Calculated properties

Ba3ZnHgP4 (space group Cm, monoclinic) was studied in AM05, where its average volume per atom equals 26.0 Å^3/atom. the L21 ZrPd2In(110) surface (4.6 Å thin film) was studied in r2SCAN, where its DOS near E_F (about ±0.2 eV) equals 0.725 states/eV per atom. SrCaTi2O6 (space group I-42m, tetragonal) was studied in MACE-MPA-0 (machine-learned potential), where its average volume per atom equals 11.9 Å^3/atom. Within r2SCAN+SOC, the Ni6SnTe2(100) surface (space group I4mm, tetragonal) (3.7 Å thin film) is found to have a vacuum work function of 4.52 eV. Hf3Au2Al (space group Fd-3m, cubic) was studied in HSE06 (remark: doubtful: it includes the strain energy of another functional's geometry), where its enthalpy of formation equals -0.42 eV per atom. A neutral Ta vacancy (next to 6 Se) in TaWSSe3 (space group P3m1) (36-atom cell, from the pure elements) was studied in MACE-MPA-0 (machine-learned potential) (remark: doubtful: it includes the strain energy of another functional's geometry), where its energy of formation equals 3.73 eV. The (100) surface of Ba2SnBi2 (space group P4/mbm) (8.4 Å film) was studied in PBEsol (remark: doubtful: the reference from which the result counts may be unsound), where its E_surf equals 0.48 J/m2. The neutral point defect N(i) in tetragonal cesium superoxide (space group I4/mmm, tetragonal) (24-site supercell, μ_Cs at the Cs-rich limit) was studied in LDA (remark: doubtful: it includes the strain energy of another functional's geometry), where its energy of formation equals -1.69 eV. Within PBEsol, CaLa2Ag6 (space group P6/mmm, hexagonal) is found to have an enthalpy of formation of -0.25 eV per atom. Pd3Al (space group I4/mcm) was studied in PET-OMat-S (machine-learned potential), where its enthalpy of formation equals -0.65 eV per atom. Within PET-OMat-S (machine-learned potential), the (001) surface of CrCo2 (space group Cmcm) (5.9 Å film) is found to have an E_surf of 2.74 J/m2. NaCl-type barium oxide was studied in HSE06, where its theoretical largest E_g near the Fermi energy equals 3.287 eV and its theoretical energy separation between the highest filled and lowest empty states equals 3.287 eV. Experiment gives it a band gap of 3.9 eV. Within r2SCAN, the Sc2ZrO(10-10) surface (space group P63/mmc, hexagonal) (8.2 Å thin film) is found to have an avg. NN distance r_NN of 2.372 Å, a z_max − z_min of the slab's atomic positions of 7.311 Å and a shortest interatomic contact of 2.139 Å. KYSiSe4 (space group P21, monoclinic) was studied in evGW@r2SCAN, where its theoretical band gap E_g equals 4.10 eV. Within PBEsol, LaSnSe (space group I4/mmm, tetragonal) is found to have a DOS near E_F (about ±0.4 eV) of 0.545 states/eV per atom. Within HSE06, the point defect Bi(Hg) in Mg2CdHgTe4 (space group P3m1, trigonal) (1 in every 4 substituted) is found to have a theoretical energy separation between the highest filled and lowest empty states of 0.000 eV. Within rVV10, the neutral point defect H(i) in TiHfTaSe6 (space group P3m1, trigonal) (36 atoms per supercell, pure elements as reference) is found to have an energy of formation of 0.70 eV. Within r2SCAN, Rb substituting for K in KNaSr2Cl6 (space group R3) (1 in 4) is found to have a theoretical largest E_g near the Fermi energy of 5.985 eV and a theoretical energy separation between the highest filled and lowest empty states of 5.985 eV. Within PBEsol, MgZr3N (space group Pm-3m, cubic) is found to have a DOS near E_F (about ±0.4 eV) of 0.558 states/eV per atom. Within PBEsol, the RuCu2Al6(10-11) surface (space group P-3m1, trigonal) (9.9 Å thin film) is found to have a DOS near E_F (about ±0.2 eV) of 0.492 states/eV per atom. BaCa3Sr2Fe2O12 (space group P-4) was studied in r2SCAN, where its average volume per atom equals 13.5 Å^3/atom. Ti2Au (space group I4/mmm) was studied in PBEsol, where its enthalpy of formation equals -0.37 eV per atom. alpha-tungsten diphosphide was studied in r2SCAN+SOC (remark: doubtful: it includes the strain energy of another functional's geometry), where its enthalpy of formation equals -0.36 eV per atom. Within TM, BaPtSnGe2 (space group I4mm, tetragonal) is found to have a DOS near E_F (about ±0.4 eV) of 0.367 states/eV per atom.